Computed values

According to binary-encounter-Bethe (BEB) theory on G0W0 levels//ωB97X-D3(BJ), gaseous Ta(vinyl)F4 (name: tetrafluoro(vinyl)tantalum) (remark: not checked against measurements) has an electron-impact TICS at 12 eV of 0.0886 Å², an electron-impact TICS at 15 eV of 0.674 Å², an electron-impact TICS at 20 eV of 2.97 Å², an electron-impact TICS at 30 eV of 7.19 Å², an electron-impact TICS at 50 eV of 11.3 Å² and an electron-impact TICS at 70 eV of 12.8 Å². At the binary-encounter-Bethe (BEB) theory on G0W0 levels//ωB97X-D3(BJ) level, gaseous GeMe2Cl2 (name: dichlorodimethylgermane) (remark: not checked against measurements) shows an electron-impact TICS at 12 eV of 0.248 Å², an electron-impact TICS at 15 eV of 2.09 Å², an electron-impact TICS at 20 eV of 6.15 Å², an electron-impact TICS at 30 eV of 11.7 Å², an electron-impact TICS at 50 eV of 15.8 Å² and an electron-impact TICS at 70 eV of 16.4 Å². At the binary-encounter-Bethe (BEB) theory on G0W0 levels//ωB97X-D3(BJ) level, gaseous SnF2 (name: tin difluoride) (remark: not checked against measurements) shows an electron-impact TICS at 12 eV of 0.0549 Å², an electron-impact TICS at 15 eV of 0.438 Å², an electron-impact TICS at 20 eV of 1.68 Å², an electron-impact TICS at 30 eV of 3.53 Å², an electron-impact TICS at 50 eV of 5.23 Å² and an electron-impact TICS at 70 eV of 5.81 Å². At the binary-encounter-Bethe (BEB) theory on Hartree-Fock orbitals with an ωB97M-V threshold level, gaseous AsCl2(OiPr) (name: dichloro(isopropoxy)arsine) (remark: not checked against measurements) shows an electron-impact TICS at 12 eV of 0.202 Å², an electron-impact TICS at 15 eV of 1.63 Å², an electron-impact TICS at 20 eV of 5.71 Å², an electron-impact TICS at 30 eV of 11.7 Å², an electron-impact TICS at 50 eV of 16.9 Å² and an electron-impact TICS at 70 eV of 18.1 Å². According to binary-encounter-Bethe (BEB) theory on G0W0 levels//ωB97X-D3(BJ), gaseous ZrCl3(OCH2CF3) (name: trichloro(2,2,2-trifluoroethoxo)zirconium) (remark: not checked against measurements) has an electron-impact TICS at 12 eV of 0.0316 Å², an electron-impact TICS at 15 eV of 2.12 Å², an electron-impact TICS at 20 eV of 6.68 Å², an electron-impact TICS at 30 eV of 13.8 Å², an electron-impact TICS at 50 eV of 20.3 Å² and an electron-impact TICS at 70 eV of 22.2 Å². At the binary-encounter-Bethe (BEB) theory on G0W0 levels//ωB97X-D3(BJ) level, gaseous WCl5(SH) (name: pentachloro(sulfanyl)tungsten) (remark: not checked against measurements) shows an electron-impact TICS at 12 eV of 0.712 Å², an electron-impact TICS at 15 eV of 4.17 Å², an electron-impact TICS at 20 eV of 10.9 Å², an electron-impact TICS at 30 eV of 19.4 Å², an electron-impact TICS at 50 eV of 25.6 Å² and an electron-impact TICS at 70 eV of 26.4 Å². According to binary-encounter-Bethe (BEB) theory on G0W0 levels//ωB97X-D3(BJ), gaseous As(CF3) (name: (trifluoromethyl)arsenic) (remark: not checked against measurements) has an electron-impact TICS at 12 eV of 0.340 Å², an electron-impact TICS at 15 eV of 1.03 Å², an electron-impact TICS at 20 eV of 2.40 Å², an electron-impact TICS at 30 eV of 5.00 Å², an electron-impact TICS at 50 eV of 7.46 Å² and an electron-impact TICS at 70 eV of 8.30 Å². According to binary-encounter-Bethe (BEB) theory on Hartree-Fock orbitals with an ωB97M-V threshold, gaseous ReF2 (name: rhenium difluoride) (remark: not checked against measurements) has an electron-impact TICS at 12 eV of 0.208 Å². At the binary-encounter-Bethe (BEB) theory on G0W0 levels//ωB97X-D3(BJ) level, gaseous TiCl3(hfac) (name: trichloro(hexafluoroacetylacetonato)titanium) (remark: not checked against measurements) shows an electron-impact TICS at 12 eV of 0.244 Å², an electron-impact TICS at 15 eV of 2.57 Å², an electron-impact TICS at 20 eV of 7.86 Å², an electron-impact TICS at 30 eV of 17.2 Å², an electron-impact TICS at 50 eV of 26.5 Å² and an electron-impact TICS at 70 eV of 29.6 Å². At the binary-encounter-Bethe (BEB) theory on G0W0 levels//ωB97X-D3(BJ) level, gaseous RhH2F (name: fluorodihydridorhodium) (remark: not checked against measurements; a species has a lower, rearranged form) shows an electron-impact TICS at 12 eV of 0.351 Å², an electron-impact TICS at 15 eV of 1.27 Å², an electron-impact TICS at 20 eV of 3.17 Å², an electron-impact TICS at 30 eV of 5.61 Å², an electron-impact TICS at 50 eV of 7.65 Å² and an electron-impact TICS at 70 eV of 8.26 Å². According to binary-encounter-Bethe (BEB) theory on G0W0 levels//ωB97X-D3(BJ), gaseous RuF2 (name: ruthenium difluoride) (remark: not checked against measurements) has an electron-impact TICS at 12 eV of 0.143 Å², an electron-impact TICS at 15 eV of 0.711 Å², an electron-impact TICS at 20 eV of 2.28 Å², an electron-impact TICS at 30 eV of 4.56 Å², an electron-impact TICS at 50 eV of 6.69 Å² and an electron-impact TICS at 70 eV of 7.49 Å². At the binary-encounter-Bethe (BEB) theory on G0W0 levels//ωB97X-D3(BJ) level, gaseous AcOEt (name: ethyl acetate) (remark: not checked against measurements) shows an electron-impact TICS at 12 eV of 0.143 Å², an electron-impact TICS at 15 eV of 0.979 Å², an electron-impact TICS at 20 eV of 3.70 Å², an electron-impact TICS at 30 eV of 8.17 Å², an electron-impact TICS at 50 eV of 12.3 Å² and an electron-impact TICS at 70 eV of 13.4 Å². At the binary-encounter-Bethe (BEB) theory on G0W0 levels//ωB97X-D3(BJ) level, gaseous InCl3(NCMe) (name: (acetonitrile)trichloroindium) (remark: not checked against measurements) shows an electron-impact TICS at 12 eV of 0.586 Å², an electron-impact TICS at 15 eV of 3.33 Å², an electron-impact TICS at 20 eV of 7.92 Å², an electron-impact TICS at 30 eV of 14.3 Å², an electron-impact TICS at 50 eV of 19.6 Å² and an electron-impact TICS at 70 eV of 20.6 Å². At the binary-encounter-Bethe (BEB) theory on G0W0 levels//ωB97X-D3(BJ) level, gaseous SnCl3(dmae) (name: trichloro(2-dimethylaminoethoxo)tin) (remark: not checked against measurements) shows an electron-impact TICS at 12 eV of 0.610 Å², an electron-impact TICS at 15 eV of 3.75 Å², an electron-impact TICS at 20 eV of 10.2 Å², an electron-impact TICS at 30 eV of 19.5 Å², an electron-impact TICS at 50 eV of 27.1 Å² and an electron-impact TICS at 70 eV of 28.6 Å². At the binary-encounter-Bethe (BEB) theory on G0W0 levels//ωB97X-D3(BJ) level, gaseous CdBr2 (name: cadmium dibromide) (remark: not checked against measurements) shows an electron-impact TICS at 12 eV of 0.673 Å², an electron-impact TICS at 15 eV of 2.90 Å², an electron-impact TICS at 20 eV of 5.87 Å², an electron-impact TICS at 30 eV of 9.77 Å², an electron-impact TICS at 50 eV of 12.5 Å² and an electron-impact TICS at 70 eV of 12.8 Å². According to binary-encounter-Bethe (BEB) theory on G0W0 levels//ωB97X-D3(BJ), gaseous TaF4(NHtBu) (name: (tert-butylamido)tetrafluorotantalum) (remark: not checked against measurements) has an electron-impact TICS at 12 eV of 0.158 Å², an electron-impact TICS at 15 eV of 1.13 Å², an electron-impact TICS at 20 eV of 5.27 Å², an electron-impact TICS at 30 eV of 12.2 Å², an electron-impact TICS at 50 eV of 18.8 Å² and an electron-impact TICS at 70 eV of 21.0 Å².